Compound & Space group & Case & Method & Remark & Result \\
\hline
CuMn2(PO4)2 & P-1 & at 300 K & r2SCAN+U & - & size of cubic forces relative to harmonic forces in per cent for classical thermal motion 14; 100 × τ_4ph⁻¹/τ_total⁻¹ for heat-carrying modes 8; percent of lattice heat conduction due to interband phonon tunneling 4 \\
InCdAsS & R3m & - & r2SCAN+SOC & The undoped crystal's own electrons and holes change the coefficient by 10 μV/K or more up to 10¹⁸ per cm³ at 600 K and up to 10¹⁹ at 900 K, and the second set's often at heavier doping and lower temperature too. Those values, of which some even have their sign reversed, hang on the gap, and on giving electrons and holes the same relaxation time. r2SCAN usually makes a gap too narrow. HSE06 gives these bands a gap of 0.80 eV & intrinsic carrier density at 300 K 1.9e+14 cm^-3; intrinsic carrier density at 600 K 6.8e+16 cm^-3; intrinsic carrier density at 900 K 6.9e+17 cm^-3 \\
MnCu2YSr2O7 & Ima2 & - & r2SCAN+U and PBEsol+U & - & elastic stiffness constant C44 69.5 GPa; elastic stiffness constant C55 51.4 GPa; elastic stiffness constant C66 51.1 GPa \\
Al2CTe & I-42d & valence-band holes & HSE06+SOC & - & maximum power factor per unit relaxation time (PF/τ) at 300 K 20 ×10¹⁰ W/(m K² s); maximum power factor per unit relaxation time (PF/τ) at 600 K 51 ×10¹⁰ W/(m K² s); maximum power factor per unit relaxation time (PF/τ) at 900 K 77 ×10¹⁰ W/(m K² s) \\
rubidium potassium manganese fluoride RbK2Mn2F7 & I4/mmm & - & r2SCAN+U & - & dNN(Mn–F) 2.08 Å; dNN(K–F) 2.57 Å; dNN(Rb–F) 2.98 Å \\
SrCrF5 & C2/c & - & r2SCAN+U & without LO-TO splitting & top zone-centre optical mode 596 1/cm \\
zinc scandium gallium oxide Zn3ScGaO6 & R3m & at 600 K & r2SCAN & - & lattice thermal conductivity 8.6 W/m·K; isotopically pure lattice thermal conductivity 8.8 W/m·K; κL at 100 nm grain size 6.1 W/m·K; phonon thermal diffusivity 2.6 mm²/s; heat capacity at constant volume (Cv) 3.37 MJ/(m³ K); specific-heat-weighted anharmonic phonon linewidth in percent of frequency 3.2 \\
potassium gold phosphide K5AuP2 & P63/mmc & - & r2SCAN+rVV10 and r2SCAN & - & dimensionless Fröhlich coupling strength for electrons 1.66; electron polaron stabilization energy 29 meV; electron-polaron mass m_pol 0.43 m0; average ħω_LO 17 meV \\